Computed values

Crystal & Symmetry & System & Method & Result \\
\hline
PdAu & - & (11-20) thin film, ~7 Å thick ({110} of the parent cubic lattice), outermost Pd replaced by Ag & DFT (PBE) & ⟨d$_{NN}$⟩ 2.835 angstrom; z$_{max}$ − z$_{min}$ of the atomic positions 5.812 angstrom; distance from a substituted site to the nearest host atom in the film 2.834 angstrom \\
CsInO$_{2}$ & P6$_{3}$/mmc & (11-20) surface plane, 5.1-Å-thick slab & DFT (PBEsol) & ⟨d$_{NN}$⟩ 2.267 angstrom; slab thickness d between the centres of the outermost atoms 4.694 angstrom; min. internuclear distance 2.014 angstrom \\
AgAuCuSn & P3m1 & (11-20) surface plane, 4.2-Å-thick slab & DFT (PBEsol) & ⟨d$_{NN}$⟩ 2.562 angstrom; slab thickness d between the centres of the outermost atoms 2.402 angstrom; min. internuclear distance 2.541 angstrom \\
NaYZnN$_{2}$ & I4mm & (100) surface plane, 5.3-Å-thick slab & DFT (PBE) & ⟨d$_{NN}$⟩ 2.006 angstrom; slab thickness d between the centres of the outermost atoms 3.833 angstrom; min. internuclear distance 1.802 angstrom \\
WMoS2Te2 & Pm & sheet, 2 layers & PBE+D3(BJ) & ⟨d$_{NN}$⟩ 2.527 angstrom; z$_{max}$ − z$_{min}$ of the atomic positions 9.915 angstrom; average interlayer distance d 6.449 angstrom \\
ScSbSeTe$_{2}$ & R3m & two-dimensional (2D) nanosheet, 2L & PBE+D3(BJ) & ⟨d$_{NN}$⟩ 2.880 angstrom; z$_{max}$ − z$_{min}$ of the atomic positions 16.77 angstrom; average interlayer distance d 9.870 angstrom \\
LaRhSi3 & I4mm & (100) surface, 12.7 Å film & DFT (PBEsol) & ⟨d$_{NN}$⟩ 2.505 angstrom; slab thickness d between the centres of the outermost atoms 10.61 angstrom; min. internuclear distance 2.292 angstrom \\
iridium dioxide & P4$_{2}$/mnm & (100) surface plane, 9.1-Å-thick slab & DFT (PBE) & ⟨d$_{NN}$⟩ 1.960 angstrom; slab thickness d between the centres of the outermost atoms 8.770 angstrom; min. internuclear distance 1.949 angstrom \\
HfZr$_{2}$TiN$_{2}$ & Amm2 & (010) surface plane, 15.2-Å-thick slab & DFT (PBEsol) & ⟨d$_{NN}$⟩ 2.158 angstrom; slab thickness d between the centres of the outermost atoms 14.23 angstrom; min. internuclear distance 2.089 angstrom \\
Mg4ZnO5 & C2/m & (100) surface, 8.6 Å film & r2SCAN meta-GGA & ⟨d$_{NN}$⟩ 1.957 angstrom; slab thickness d between the centres of the outermost atoms 7.666 angstrom; min. internuclear distance 1.863 angstrom \\
lithium cobaltate & P4/mmm & (110) surface plane, 6.3-Å-thick slab & DFT (PBE) & ⟨d$_{NN}$⟩ 1.893 angstrom; slab thickness d between the centres of the outermost atoms 4.601 angstrom; min. internuclear distance 1.888 angstrom \\
wurtzite mercuric selenide & P6$_{3}$mc & (10-10) surface plane, 3.8-Å-thick slab & DFT (PBEsol) & ⟨d$_{NN}$⟩ 2.584 angstrom; slab thickness d between the centres of the outermost atoms 1.916 angstrom; min. internuclear distance 2.584 angstrom \\